Computed values

SiF3N(CH3)2* → SiF2N(CH3)2* + F* on Co/Si-terminated CoSi2(110) by harmonic transition-state theory on r²SCAN+rVV10//rev-vdW-DF2 (remark: the same calculation in rev-vdW-DF2 missed its lab check on barriers; the saddle is mainly another motion than the bond's breaking) → log₁₀ of the forward rate constant k_f (s⁻¹) at 200 °C 6.0, log₁₀ of the forward rate constant k_f (s⁻¹) at 300 °C 7.0, log₁₀ of the forward rate constant k_f (s⁻¹) at 400 °C 7.7, log10 of the reverse rate constant in s⁻¹ at 300 °C, per site at unit coverages 2.0, log10 of the reaction probability per incident gas molecule at 300 °C -4.8
amorphous In-Ga-Zn oxide (In:Ga:Zn = 3:1:2), O atom (bonded to 1 In, 1 Ga and 2 Zn; 3.33 Å from the defect) at an O vacancy (charge 0; the missing O was bonded to 1 In and 2 Zn; nearest metals Zn at 1.7 Å, Zn at 1.8 Å, In at 1.8 Å, In at 3.2 Å and Ga at 3.5 Å) by LAK on r²SCAN geometries (remark: such values missed their lab check; a learned potential made the glass; the sign means little, as η is near 1) → ¹⁷O QCC (C_Q) 1.43 MHz
Ru substituting for Al at the Σ5 (310)[001] symmetric tilt grain boundary in θ-CuAl2, areal solute density 1.1 atoms/nm² by r²SCAN (remark: not checked against measurements; may include another fault beside the boundary) → ΔE_seg, most stable site, referenced to the like site in bulk CuAl2 (negative for binding) -0.72 eV
amorphous In-Ga oxide (In:Ga = 2:1), O atom (bonded to 3 In and 1 Ga; 3.04 Å from the defect) at interstitial H (charge +1; as a hydroxyl; nearest metals In at 2.3 Å, In at 2.5 Å, In at 2.8 Å, In at 2.8 Å and In at 2.8 Å) by r²SCAN (remark: such values missed their lab check; a learned potential made the glass) → ¹⁷O QCC (C_Q) -2.57 MHz, η (EFG) 0.72
restructured low-cristobalite SiO2(101) carrying NH2, after exchanging 3.7 NH2 nm⁻² for F, reaction NH2(surface) + HF(g) → F(surface) + NH3(g), lateral cell area of 1.63 nm² by rev-vdW-DF2//r²SCAN+rVV10 (remark: not checked against measurements; the surface is metastable, as it has a lower form) → mean ΔE_rxn from zero up to this coverage -0.75 eV, mean energy change of the reaction on going from 2.5 nm⁻² to this coverage -0.73 eV
the reaction SiHI2* → SiI2* + H* on Si-terminated Mo3Si(110) precovered with 14.8 F per nm², 1.35 nm² cell by rev-vdW-DF2 (remark: the layer has a lower arrangement that the search missed; the surface itself rearranges; the layer rearranges into a higher form than its reference, and a lower one may exist; may include a further rebuilding of the surface) → Si–H distance in the transition state, breaking bond 2.14 Å, imaginary frequency of the transition state (magnitude, rigid slab) 198 cm⁻¹, Q_ads^TS (Bader, net) -0.19 e, zero-point energy correction to the forward activation energy -0.07 eV
a-InGaZnO4 (low density, 5.53 g/cc), O atom (bonded to 4 In; 3.35 Å from the defect) at an O vacancy with one H 2.7 Å away (charge -1; as H on metal; the missing O was bonded to 2 In and 1 Zn; the metals nearest to the vacant site are Zn at 1.7 Å, In at 1.7 Å, In at 2.3 Å, Zn at 3.2 Å and In at 3.3 Å) by r²SCAN (remark: not checked against measurements; a learned potential made the glass; metals trap two of the electrons, and in HSE06 such forms are almost never as stable as charge +1; without the cell's charged background, about 0.2 eV higher per unit of positive charge; with the core hole its sign may differ) → O 1s binding energy shift without final-state effects, relative to the O average in the defect-free film -0.56 eV, initial-state O 1s core-level binding energy shift relative to the same atom in the defect-free structure -0.20 eV
bare In0.5Ga0.5As(110), etch step *GaCl2 + HCl(g) → *GaCl2-Cl + H (on 1 As), where Cl is shared with Ga (HCl splitting its H-Cl bond; once the site has reacted with 2 HCl), 1.46 nm² cell by r²SCAN+rVV10 (remark: its k-points omit Γ, so the gap may be too wide; the alloy is an ordered stand-in; the reference surface relaxed to a lower form; the site starts with other ligands than the equation's) → calculated E_g of the thin slab before reaction, surface states included 1.50 eV, calculated energy gap E_g of the thin slab with its surface states after reaction, before product desorption 1.44 eV
bare Ru(0001), C atom (in C6H5S; bonded to H and 2 C, and to Ru of the surface; C-C 1.44 Å, C-surface Ru 2.18 Å; one of 2 alike) of reacted PhSH (split into C6H5S (on Ru) and H (on Ru)), coverage 0.99 per nm² by RPBE ΔSCF on r²SCAN+rVV10 geometries (remark: not checked against measurements; other products may be lower) → core-level C 1s binding-energy shift (relative to C bonded to H and 2 C in gaseous PhSH, C-C 1.39 Å, the higher in binding energy of 2 such, after adding the adsorbate-free surface's work function) -1.18 eV
tungsten-doped Ga2O3 in the α (R-3c) phase (W on 6.25% of Ga sites, 2.6×10²¹ W atoms per cm³), non-SOC calculation, ordered array of neutral impurities, host at its undoped r2SCAN lattice constants by HSE06 on r²SCAN geometries (remark: not checked against measurements) → calculated average energy above E_v of the dopant-induced gap band in the majority-spin channel 3.72 eV, calculated in-gap impurity band minimum above the VBM (majority spin) 3.65 eV, calculated height of the majority-spin in-gap dopant band top above the VB edge 3.85 eV, electron filling of the in-gap majority-spin dopant band 100 %, projection of the spin-up (majority) in-gap impurity band onto the W atom 78 %, total projected weight on W's neighbors of the in-gap impurity states in the majority spin channel 13 %
elementary step CH2CH* + * → CH2* + CH* on Al-terminated Ni2Al3(10-11) by harmonic transition-state theory on rev-vdW-DF2 (remark: this method missed its lab check on barriers) → log₁₀ of the forward rate constant k_f (s⁻¹) at 200 °C 2.1, log₁₀ of the forward rate constant k_f (s⁻¹) at 300 °C 4.2, log₁₀ of the forward rate constant k_f (s⁻¹) at 400 °C 5.7, log10 of the reverse rate constant in s⁻¹ at 300 °C, per site at unit coverages -6.7
cluster of 3 In atoms on the clean β-Mo2N(001) surface, lowest-energy 3D or upright configuration by PBEsol → d_min(In-In) in the cluster 2.85 Å, minimum distance to surface Mo atoms 2.83 Å, sum of the Bader charges of the cluster atoms -0.08 e, net Hirshfeld spin moment of the cluster 0.0 μ_B, E_adh, frozen free-cluster reference (positive = bound) 5.80 eV
splitting of adsorbed Ta(CH3) into adsorbed Ta(CH2) and one hydrogen adatom on the nitrogen-terminated (10-11) plane of epsilon-phase TaN by harmonic transition-state theory on optB88-vdW//rev-vdW-DF2 (remark: the same calculation in rev-vdW-DF2 missed its lab check on barriers) → log₁₀ of the forward rate constant k_f (s⁻¹) at 200 °C 7.4, log₁₀ of the forward rate constant k_f (s⁻¹) at 300 °C 8.1, log₁₀ of the forward rate constant k_f (s⁻¹) at 400 °C 8.5, log10 of the reverse rate constant in s⁻¹ at 300 °C, per site at unit coverages 4.1
Ti-N bond rupture in aqueous solution for the cluster TiF3-NH2 (model of the oxidized Ti nitride surface) attacked by HO2⁻ with its O-O bond left intact, explicit solvation by 3 further H2O, 1 mol dm⁻³ etchant, mechanism in which the metal first coordinates the new ligand by LC-ωPBE-D3(BJ)/SMD//B3LYP-D4 (remark: this method missed its lab check; the metal has fewer neighbors than in many solids, so may react far more easily than its film; the metal may hold too few waters; ωB97M-V's barriers on metals are below measured ones) → Gibbs free energy barrier at 25 °C (largest rise from the reactants or any preceding minimum) 39.8 kJ mol⁻¹, decadic logarithm of the Eyring–Polanyi rate per bond in s⁻¹ at 25 °C with etchant at 1 mol dm⁻³ 5.8
chlorine interstitial in the subsurface region of ScSi(010) (Sc-terminated), cell axes with c < a < b, Cl density 1.7 nm⁻², best site 2.15 to 4.3 Å into the slab by rev-vdW-DF2 (remark: metastable, as a structure with a displaced host atom lies over 1 eV lower) → largest atomic displacement in the host lattice 0.30 Å, E_strain(host) 1.31 eV
diamond cubic Si, Ge–Si defect pair (Ge_Si–Si_i), total magnetic moment 1 μB for q = +1 and 0 μB for q = 0, metastable configuration at q = +1 by HISS (remark: it has rearranged away from the named sites; one charge is never the lowest (negative U); such values missed their lab check) → vertical photoluminescence energy for electron capture at charge +1 0.57 eV, vertical excitation energy from the defect level to the CBM, initial charge state 0 1.18 eV, vertical transition energy for radiative hole capture, initial charge state 0 0.24 eV, vertical absorption energy for exciting a valence band electron to the defect at charge +1 0.85 eV
PdSi [Pnma], free-standing (010) slab, 1.21 nm thick,, at 300 K, for charge transport in the [001] direction in a slab of 7 atomic planes by RPBE on rescaled r²SCAN geometries (remark: not checked against measurements) → width-normalized ballistic conductance at ΔE_F = -0.2 eV 4.94 G₀/nm, width-normalized ballistic conductance at ΔE_F = -0.1 eV 5.84 G₀/nm, width-normalized ballistic conductance at ΔE_F = +0.1 eV 6.02 G₀/nm, width-normalized ballistic conductance at ΔE_F = +0.2 eV 5.68 G₀/nm
4H-SiC, Ru in an interstitial position (Ru_i), 4H polytype, charge -1, spin 1/2, about C1 symmetry, nucleus: C with 3 Si at 1.76 to 1.95 Å and 1 Ru at 2.00 Å, 2.0 Å from the atom with the most spin by DD-PBE0 on HSE06 geometries → isotropic ¹³C hyperfine coupling constant 30.5 MHz, axial component b of the carbon-13 hyperfine tensor (A∥ = a + 2b) 26.6 MHz, atomic spin population (Voronoi partitioning) 0.285 electrons
wurtzite CdSe, Ir-on-Cd substitution (Ir_Cd) by HSE06 → 300 K emission peak width (FWHM) for capture of a CBM electron by the +1 charge state 0.31 eV
reactant complex of the gas-phase abstraction MoHCp(CO)3 + CH3 → MoCp(CO)3 + CH4, doublet state by r²SCAN-D4//ωB97X-D3(BJ) (remark: not checked against measurements) → ΔH(298 K) relative to separated reactants -3.1 kJ mol⁻¹
SiBr2(OH)2 + H2O → SiBr(OH)3 + HBr (gas-phase protonolysis) by PW6B95-D3(BJ)//ωB97X-D3(BJ) (remark: the same calculation in ωB97M-V missed its lab check on activation energies; part of the path wasn't followed, so the barrier may be higher) → enthalpy of activation at 298 K (singlet pathway, from separated reactants) 46.8 kJ mol⁻¹
WN/o-ZrO2/WN stack in short circuit ((001)-oriented Pca2_1 film, N-terminated (0001) electrodes), 8 cation layers thick, NiAs-type WN strained to match the film, abrupt interfaces, single domain, polarization referenced to cubic fluorite by LDA on r²SCAN+rVV10 geometries (remark: the same calculation in HSE06 missed its lab check; the electrode is strained by up to 6.8%; an electrode reconstructed) → electron injection barrier at the electrode from which the polarization points away 0.90 eV, n-type SBH (polarization into the interface) 2.86 eV, Schottky barrier for holes Φ_Bp (P toward the contact) 0.98 eV
bare zinc-blende ZnS(110), etch step CF3I(g) → CF3 (on 1 S) + I (on 1 Zn) (CF3I breaking its C-I bond), lateral cell area of 1.22 nm² by rev-vdW-DF2//r²SCAN+rVV10 (remark: not checked against measurements) → adsorption energy before reaction (negative if bound) -0.49 eV, product energy with respect to the separated reactants -0.82 eV
wurtzite ZnO, Ga–vacancy defect pair (Ga_Zn–V_O), total magnetic moment 0 μB for q = +3 and 1 μB for q = +2, metastable configuration at q = +2 by HISS (remark: one charge is never the lowest (negative U); the pair isn't bound at some charges; this method missed its lab check) → (3+/2+) CTL above the VBM 2.46 eV, (3+/2+) CTL below the CBM 1.00 eV
β-Si3N4(0001) surface with 6.0 NH2 and 6.0 NH groups per nm², N atom (in C8H21N3Ta; bonded to 2 C and Ta) of the adsorbed product of the step N-Ta(NtBu)(NEt2)2* + NH3 → N-Ta(NtBu)(NH2)(NEt2)* + HNEt2 (earlier: Ta(NtBu)(NEt2)3 binds at N-H and loses NEt2 as HNEt2), 0.67 nm⁻² coverage by r²SCAN ΔSCF on r²SCAN+rVV10 geometries (remark: not checked against measurements; the product may have lower forms) → N 1s CLS vs. N bonded to 2 C and Ta in the free Ta(NtBu)(NEt2)3 molecule -0.65 eV, initial-state part of the N 1s shift (relative to N bonded to 2 C and Ta in gaseous Ta(NtBu)(NEt2)3) 0.04 eV, final-state (screening) part of the N 1s shift (relative to N bonded to 2 C and Ta in gaseous Ta(NtBu)(NEt2)3) -0.69 eV
single Mn adatom at an A step (with a square microfacet) of Ni(111) by transition-state theory on RPBE (remark: the same calculation in r2SCAN+rVV10 missed its lab check on barriers; only a scale, as the barrier is under 3 kT) → per-path rate constant for adatom hopping on the terrace at 25 °C 2.2e+11 s⁻¹, per-path rate constant for adatom hopping on the terrace at 100 °C 3.4e+11 s⁻¹, per-path rate constant for adatom hopping on the terrace at 250 °C 5.4e+11 s⁻¹, per-path rate constant for adatom hopping on the terrace at 400 °C 7e+11 s⁻¹
non-crystalline In–Ga–Zn oxide with [In]:[Ga]:[Zn] = 5:1:6, In atom (with a share of the trapped electrons; neighbours O at 2.10, 2.14 and 2.30 Å; nearest metal Zn at 2.93 Å; 1.77 Å from the defect) at an O vacancy (charge 0; the missing O was bonded to 1 In and 3 Zn; nearest metals In at 1.8 Å, Zn at 1.9 Å, Zn at 2.1 Å, Zn at 2.7 Å and Zn at 3.7 Å) by LAK ΔSCF on r²SCAN geometries (remark: not checked against measurements; a learned potential made the glass) → In 3d XPS binding energy shift vs. the mean over In atoms in the defect-free film -0.07 eV
monoclinic HfO2, Ta in an interstitial position (Ta_i), ground-state configuration in each charge state by HSE06 (remark: not checked against measurements) → P_min (q = -1, E_F at VBM), lowest principal value of the elastic dipole tensor P_ij (P > 0 for expansion) 4.3 eV, middle of the three eigenvalues of the elastic dipole P, charge state q = -1, Fermi level pinned at the VBM, P > 0 for expansion 15.9 eV, largest principal value of the elastic dipole tensor in charge state -1 with the Fermi level at the VBM (positive for lattice expansion) 30.9 eV
Mo(N(CH3)2)4 adsorbed on Mo(321) pre-covered by 10.8 O atoms nm⁻², simulation cell of 1.67 nm² in the surface plane by rev-vdW-DF2 (remark: the layer rearranges into a higher form than its reference, and a lower one may exist) → q_Bader(ads) 0.00 e, ΔΦ_ads -1.35 eV, harmonic ν_max of the adsorbate 3081 cm⁻¹
bilayer of α-In2Se3-type In2S3, upper layer fourfold side up and lower layer fourfold side down, sliding from AbBcA BaCcB to AbBcA CbAaC stacking, ε_biaxial = +2%, registry given bottom first, anions in caps by LDA (remark: not checked against measurements) → shear domain wall energy γ_DW from the Frenkel-Kontorova model 0.807 eV/nm, tensile domain wall energy (Frenkel-Kontorova model) 1.437 eV/nm, tensile soliton width (Frenkel-Kontorova model) 5.32 nm
CH3Br on Si-terminated Mo5Si3(110) by optB88-vdW//rev-vdW-DF2 (remark: the same calculation in rev-vdW-DF2 missed its lab check) → E_ads (negative if bound) -0.62 eV, E_f [CH4(g)/HBr(g)/H2(g) reference] 0.12 eV
AlCl3F* → AlCl2F* + Cl* on Al/Ru-terminated RuAl(110) by r²SCAN+rVV10//rev-vdW-DF2 (remark: this method puts whole depositions too far uphill; the slab's lower magnetic state isn't used) → reaction energy with each species adsorbed separately -0.52 eV